DFT results

Formula  Space group  System  Functional  Result
ZrRu2Sn  Fm-3m  -  DFT (PBEsol)  isotropic Poisson ratio (VRH) 0.280; polycrystalline longitudinal elastic wave velocity v$_{l}$ 5.873 km s⁻¹; polycrystalline transverse sound velocity 3.248 km s⁻¹; Debye characteristic temperature from elastic data 424.4 K
niobium tungsten boride (Nb$_{2}$WB$_{6}$)  R$\bar{3}$m, rhombohedral  on the lattice of Mo2WB6  DFT (r2SCAN)  average nearest-neighbor distance 1.952 Å; average Nb-site bond length (12 nearest neighbors) 2.407 Å